With r²SCAN, we obtain for monoclinic RuCaGe₂ (P2₁/m) a mean Bader charge (Ca) of 1.40 e, a mean Bader charge (Ru) of -0.68 e and a mean Bader charge (Ge) of -0.36 e. With r²SCAN, we obtain for tetragonal SnPd₂Ca₅ (I4/mcm) a mean Bader charge (Ca) of 1.28 e, a mean Bader charge (Pd) of -1.90 e and a mean Bader charge (Sn) of -2.60 e. Calculations on orthorhombic Sc₃SbTe₂ (Immm) with r2SCAN+rVV10 yield a mean Bader charge (Sc) of 1.54 e, a mean Bader charge (Sb) of -1.76 e and a mean Bader charge (Te) of -1.43 e. With r²SCAN, we obtain for tetragonal Y₅SiS₄ (I4/m) a mean Bader charge (Y) of 1.75 e, a mean Bader charge (Si) of -2.21 e and a mean Bader charge (S) of -1.64 e. Calculations on tetragonal VNbAlO₆ (P4₂nm) with r2SCAN+U yield a mean Bader charge (Al) of 2.60 e, a mean Bader charge (Nb) of 2.92 e, a mean Bader charge (V) of 2.25 e and a mean Bader charge (O) of -1.30 e. With r²SCAN, we obtain for Fe2MoAl (P4/mmm) a mean Bader charge (Fe) of -0.69 e, a mean Bader charge (Mo) of 0.13 e and a mean Bader charge (Al) of 1.25 e. Calculations on KAl2O2(PO4) (C2/c) with r²SCAN yield a mean Bader charge (K) of 0.87 e, a mean Bader charge (Al) of 2.59 e, a mean Bader charge (P) of 3.92 e and a mean Bader charge (O) of -1.66 e. Calculations on monoclinic Bi₂Sc₄AsTe (P2/m) with r2SCAN+rVV10 yield a mean Bader charge (Sc) of 1.57 e, a mean Bader charge (Bi) of -1.52 e, a mean Bader charge (As) of -1.84 e and a mean Bader charge (Te) of -1.41 e. Calculations on MgZn2-type BaNa₂ with r²SCAN yield a mean Bader charge (Ba) of -0.12 e. Calculations on MgRh3B (Pm-3m) with r²SCAN yield a mean Bader charge (Mg) of 1.63 e, a mean Bader charge (Rh) of -0.54 e and a mean Bader charge (B) of -0.01 e. Calculations on CsBe2AcF8 (R-3) with r²SCAN yield a mean Bader charge (Cs) of 0.94 e, a mean Bader charge (Be) of 1.78 e, a mean Bader charge (Ac) of 2.53 e and a mean Bader charge (F) of -0.88 e. With r²SCAN, we obtain for tetragonal Al₄FeSc₂Si₂ (I4/mmm) a mean Bader charge (Sc) of 1.49 e, a mean Bader charge (Fe) of -4.41 e, a mean Bader charge (Al) of 1.52 e and a mean Bader charge (Si) of -2.33 e. Calculations on HfCo3Si2 (C2/m) with r²SCAN yield a mean Bader charge (Hf) of 1.78 e, a mean Bader charge (Co) of -0.62 e and a mean Bader charge (Si) of 0.05 e. With r²SCAN, we obtain for trigonal GaZn₇Ag₃ (P3m1) a mean Bader charge (Ag) of -0.19 e, a mean Bader charge (Zn) of 0.09 e and a mean Bader charge (Ga) of -0.05 e. Calculations on monoclinic C₁₀H₁₄O₃S₂ (P2₁) with r2SCAN+rVV10 yield a mean Bader charge (C) of 0.05 e, a mean Bader charge (H) of 0.14 e, a mean Bader charge (O) of -1.22 e and a mean Bader charge (S) of 0.61 e. With r²SCAN, we obtain for La3Ag4In4 (Immm) a mean Bader charge (La) of 1.42 e, a mean Bader charge (Ag) of -0.89 e and a mean Bader charge (In) of -0.17 e. With r2SCAN+U, we obtain for monoclinic PuBiSr₂O₆ (C2/m) a mean Bader charge (Sr) of 1.63 e, a mean Bader charge (Bi) of 1.96 e, a mean Bader charge (Pu) of 2.54 e and a mean Bader charge (O) of -1.29 e. With r²SCAN, we obtain for monoclinic K₂PtN₄O₈Cl₂ (P2₁/c) a mean Bader charge (K) of 0.91 e, a mean Bader charge (Pt) of 1.17 e, a mean Bader charge (N) of 0.51 e, a mean Bader charge (Cl) of -0.47 e and a mean Bader charge (O) of -0.51 e. With r²SCAN, we obtain for triclinic U₃O₁₀H₂ (P1̄) a mean Bader charge (U) of 3.06 e, a mean Bader charge (O) of -1.05 e and a mean Bader charge (H) of 0.63 e. Calculations on rhombohedral CuFr₅Sb₂ (R3̄m) with r2SCAN+rVV10 yield a mean Bader charge (Fr) of 0.64 e, a mean Bader charge (Cu) of -0.32 e and a mean Bader charge (Sb) of -1.45 e. With r2SCAN+rVV10, we obtain for CeAuSb2 (P4/nmm) a mean Bader charge (Ce) of 1.48 e, a mean Bader charge (Au) of -0.59 e and a mean Bader charge (Sb) of -0.45 e. Calculations on hexagonal GaPtSr (P6₃/mmc) with r²SCAN yield a mean Bader charge (Sr) of 1.41 e, a mean Bader charge (Pt) of -1.54 e and a mean Bader charge (Ga) of 0.13 e. With r²SCAN, we obtain for tetragonal IrNi₂Hf₅ (I4/mcm) a mean Bader charge (Hf) of 1.29 e, a mean Bader charge (Ni) of -1.68 e and a mean Bader charge (Ir) of -3.10 e. Calculations on cubic SnZr₇ (Fm3̄m) with r²SCAN yield a mean Bader charge (Zr) of 0.23 e and a mean Bader charge (Sn) of -1.59 e. With r2SCAN+rVV10, we obtain for monoclinic InMg₂TlCl₆ (C2/c) a mean Bader charge (Tl) of 0.76 e, a mean Bader charge (Mg) of 1.73 e, a mean Bader charge (In) of 0.80 e and a mean Bader charge (Cl) of -0.84 e. With r2SCAN+rVV10, we obtain for monoclinic GaCeRbS₄ (P2₁/m) a mean Bader charge (Rb) of 0.84 e, a mean Bader charge (Ce) of 1.98 e, a mean Bader charge (Ga) of 1.25 e and a mean Bader charge (S) of -1.02 e. Calculations on monoclinic CrTlGeS₃ (P2₁/m) with r²SCAN yield a mean Bader charge (Tl) of 0.64 e, a mean Bader charge (Cr) of 1.41 e, a mean Bader charge (Ge) of 0.77 e and a mean Bader charge (S) of -0.94 e. Calculations on trigonal Zn₂V₄CN (P3̄m1) with r²SCAN yield a mean Bader charge (V) of 1.17 e, a mean Bader charge (Zn) of -0.56 e, a mean Bader charge (C) of -1.82 e and a mean Bader charge (N) of -1.76 e. With r²SCAN, we obtain for orthorhombic Zn₂CuPd₆ (Fmmm) a mean Bader charge (Pd) of -0.22 e, a mean Bader charge (Cu) of 0.24 e and a mean Bader charge (Zn) of 0.54 e. With r2SCAN+rVV10, we obtain for monoclinic Nb₂TiS₆ (C2/m) a mean Bader charge (Ti) of 1.80 e, a mean Bader charge (Nb) of 1.86 e and a mean Bader charge (S) of -0.92 e. Calculations on NaCaPS4 (P21/m) with r²SCAN yield a mean Bader charge (Na) of 0.89 e, a mean Bader charge (Ca) of 1.55 e, a mean Bader charge (P) of 1.63 e and a mean Bader charge (S) of -1.02 e. Calculations on Y3MgPt12 (P4/mmm) with r²SCAN yield a mean Bader charge (Y) of 1.80 e, a mean Bader charge (Mg) of 1.66 e and a mean Bader charge (Pt) of -0.59 e.